Simulation summary

- Ca2Pd3P3 [Immm]: r2SCAN E_form -1.02 eV per atom